SnSc4GeC2 (#187) was studied in r2SCAN, where its Sc 3d projected DOS at the Fermi level (states/eV per Sc atom) equals 0.25, its Sn 5s projected DOS at the Fermi level (states/eV per Sn atom) equals 0.032, its Sn 5p projected DOS at the Fermi level (states/eV per Sn atom) equals 0.26, its Ge 4s projected DOS at the Fermi level (states/eV per Ge atom) equals 0.018, its Ge 4p projected DOS at the Fermi level (states/eV per Ge atom) equals 0.33 and its C 2p projected DOS at the Fermi level (states/eV per C atom) equals 0.011.

Ga3Ta4Y2N3 (#15) was studied in r2SCAN, where its ωp equals 2.67 eV, its √⟨v_F²⟩ equals 3.65 ×10⁵ m/s, its figure of merit ρ0λ equals 26.7 ×10⁻¹⁶ Ω m², its lowest plasma frequency ωp equals 2.13 eV, its maximum Drude plasma frequency equals 3.07 eV and its resistivity scaling figure of merit ρλ for the best axis equals 21.4 ×10⁻¹⁶ Ω m².

Within r2SCAN, PtMoTi2 (#225) is found to have a Fermi-level DOS including spin-orbit effects of 0.19 per eV per atom.

Within r2SCAN, SrCoNiSi2 (I-4m2) is found to have a magnetization M of 0.00 μB per atom.

Hf6GeBi2 (#189) was studied in r2SCAN, where its Fermi-level DOS including spin-orbit effects equals 0.44 per eV per atom.

Within r2SCAN, Mo4GaSe4S4 (#216) is found to have an electron DOS mass mde of 9.1 m0, a conduction band effective density of states Nc at 300 K of 6.9e+20 cm⁻³, a separation between the lowest conduction band and the next one of the same spin of 0.96 eV, a separation between the spin-up and spin-down conduction band minima of 0.83 eV, a hole effective mass mh* of 9.1 m0 and a hole DOS effective mass of 7.8 m0.

CaScPt2Al (I-4m2) was studied in r2SCAN (remark: metallic, and in good metals electrons carry most of the heat), where its carrier thermal conductivity at 300 K according to the Wiedemann–Franz law equals 33 W/m-K, its Pugh's ratio B/G equals 3.69, its longitudinal sound velocity equals 4.14 km s⁻¹, its transverse wave speed cT equals 1.85 km s⁻¹, its Debye sound velocity vD equals 2.08 km s⁻¹, its Debye temperature TD equals 227 K and its minimum lattice thermal conductivity κ_min equals 0.58 W/m-K.

Within r2SCAN, PtRhNiTi (#47) is found to have a volume per atom of 13.5 Å³/atom.

Within r2SCAN + spin-orbit coupling, TlRbTeSe4 (#8) is found to have a spin splitting of the valence band of 46 meV and a magnitude of the conduction-band spin splitting of 28 meV.

Within r2SCAN+rVV10, Sc2Cs2Sb2S (#139) is found to have a L* of 65, a CIE a* of -4, a b* coordinate in CIELAB colour space of -2 and a C*ab of 5.

In3AlF6 (Fmmm) was studied in r2SCAN + spin-orbit coupling, where its spin splitting of the valence band equals 0.00 meV, its linear-in-k valence-band spin-splitting parameter equals 0.00 eV Å, its magnitude of the conduction-band spin splitting equals 0.00 meV and its conduction band spin splitting parameter αc equals 0.00 eV Å.

Within r2SCAN, PdKRbH2 (#107) is found to have an effective hole mass parallel to the ab plane of 1.1 m0.

CuBi2AgSe4 (#31) was studied in r2SCAN shifted to the HSE06 gap + spin-orbit coupling, where its theoretical energy difference ΔE (absorption onset minus band gap) equals 0.21 eV, its direct-transition absorption onset at α = 10 × 10⁴ cm⁻¹ equals 1.12 eV, its direct optical absorption coefficient α at λ = 589 nm equals 30 per μm and its ideal solar cell efficiency for a 0.5 μm thick absorber with direct absorption only equals 21.7 %.

HfCa2S4 (#55) was studied in HSE06, where its theoretical band gap equals 2.35 eV.

Ce2SbON (I-4m2) was studied in r2SCAN, where its Pugh's ratio B/G equals 2.22, its longitudinal sound velocity equals 4.28 km s⁻¹, its transverse wave speed cT equals 2.27 km s⁻¹, its Debye sound velocity vD equals 2.54 km s⁻¹, its Debye temperature TD equals 278 K and its minimum lattice thermal conductivity κ_min equals 0.66 W/m-K.

Within r2SCAN+rVV10, TmK2SbTe4 (#10) is found to have a conduction-band effective mass of 0.26 m0.